{"compound": "VWS4", "space_group": "Cm", "system": "at the lattice parameters of NbWS4", "method": "PBE+D3(BJ)", "DOS within ~0.2 eV of EF [states/eV per atom]": 0.475}
{"compound": "In4N3Sb", "space_group": "P3m1", "system": "at 2 GPa", "method": "LDA", "calculated energy band gap [eV]": 0.00}